First-principles data

| formula | space group | system | theory | work function [eV] |
|---|---|---|---|---|
| VMo2C2 | R-3m | (11-20) surface, 5.9 Å film | r²SCAN | 4.06 |